Calculations on Se1 Sn1 Y2 (Cmcm, No. 63) with r²SCAN yield a net magnetization of 0.0 μ_B/atom.